First-principles data

- an O vacancy near the interface of Al2O3 on In0.5Ga0.5As(110), 4.2 Å into the amorphous Al2O3 from interface 2, the lower (110) face of In0.5Ga0.5As against Al2O3, at a site bonded to 3 Al: r²SCAN (remark: one site in one model; shallow levels aren't counted; includes a wider rearrangement of the stack; a lower structure may be missing) q (E_VBM ≤ EF ≤ E_CBM, In0.5Ga0.5As) 2 e